Calculated properties

amorphous In-Ga mixed oxide with a molar In-to-Ga ratio of 2:1, O atom (bonded to 3 In and 1 Ga; 3.73 Å from the defect) at an O vacancy (charge +2; the missing O was bonded to 1 In and 2 Ga; nearest metals Ga at 2.1 Å, In at 2.2 Å, Ga at 2.6 Å, Ga at 2.8 Å and In at 3.6 Å); r2SCAN (remark: such values missed their lab check; a learned potential made the glass; includes a lasting rearrangement of the glass); ¹⁷O quadrupolar coupling constant C_Q: 2.19 MHz; asymmetry parameter of the nuclear quadrupole interaction: 0.81